Simulation summary

formula, symmetry, system, theory, remark, surface energy [J/m²], lab value
Ga2AlAs3, P3m1, "(11-20) surface, 4.1 Å film", PET-OMat-S (machine-learned potential), -, 0.49, -
LaAlGe (lanthanum aluminum germanide), I4_1md, "(1 1 0) facet, 7.7 Å slab", PBE, -, 0.95, -
K2O (potassium oxide), P-3, "(0001) facet, 4.5 Å slab", SevenNet-0 (machine-learned potential), -, -0.07, -
TiVSi4, F222, "(110) surface, 8.1 Å film", PBE, -, 2.30, -
Sc5InN6(0 1 0) surface, Cmmm, 20.5 Å slab, vdW-DF-cx, doubtful: it includes the strain energy of another functional's geometry, 1.58, -
K2PdF4 (potassium tetrafluoropalladate(II)), I4/mmm, "(0 0 1) facet, 19.2 Å slab", PBEsol, doubtful, 0.23, -
α-cristobalite-like carbon dioxide(0 0 1) surface, -, 7.1 Å slab, r2SCAN, -, -0.51, -
CdHgSTe, R3m, "(11-20) surface, 8.9 Å film", PBEsol, doubtful: it includes the strain energy of another functional's geometry, 0.18, -
hexagonal lanthanum oxysulfide(11-20) surface, -, 8.1 Å slab, optB86b-vdW, doubtful: it includes the strain energy of another functional's geometry, 1.11, -
Ti3MoN2(0 1 0) surface, Imm2, 8.3 Å slab, PBEsol, -, 2.12, -
AuTlSe2, I-4m2, "(100) surface, 9.1 Å film", LDA, doubtful: it includes the strain energy of another functional's geometry, 0.18, -
BaMoS4, I41/a, "(001) surface, 8.1 Å film", r2SCAN, -, 0.18, -
AgGaO2 (silver gallium oxide), P3m1, "(11-20) facet, 7.8 Å slab", SevenNet-0 (machine-learned potential), -, -0.17, -
YScN2, P4/mmm, "(110) surface, 11.7 Å film", PBE, doubtful: it includes the strain energy of another functional's geometry, 0.87, -
AgCuAl2(11-20) surface, P-6m2, 5.7 Å slab, SevenNet-0 (machine-learned potential), -, 0.85, -
InGaNAs(11-20) surface, R3m, 7.1 Å slab, LDA, -, 0.08, -
B1 yttrium arsenide(0 0 1) surface, -, 8.7 Å slab, PBEsol, -, 0.78, -
WMo2Si6, C222, "(001) surface, 19.7 Å film", MACE-MPA-0 (machine-learned potential), -, 2.03, -
AgCuI2(11-20) surface, P3m1, 6.5 Å slab, MACE-MPA-0 (machine-learned potential), -, -0.01, -
rutile tin dioxide(0 0 1) surface, P4_2/mnm, 4.8 Å slab, vdW-DF-cx, doubtful: it includes the strain energy of another functional's geometry, 2.26, -
Hf2CN(1 1 0) surface, P4/mmm, 9.1 Å slab, rev-vdW-DF2, -, 1.95, -
YPtZn(1 1 0) surface, I4mm, 7.5 Å slab, revPBE, doubtful: it includes the strain energy of another functional's geometry, 0.90, -
Ti2HfCN2(1 1 0) surface, I4/mmm, 8.9 Å slab, r2SCAN, doubtful: it includes the strain energy of another functional's geometry, 1.39, -
α-quartz silica(0001) surface, -, 9.1 Å slab, PBEsol+D3, doubtful: it includes the strain energy of another functional's geometry, 2.41, "SiO2 (quartz, P3121): mean surface energy 0.78 J/m² (powder)"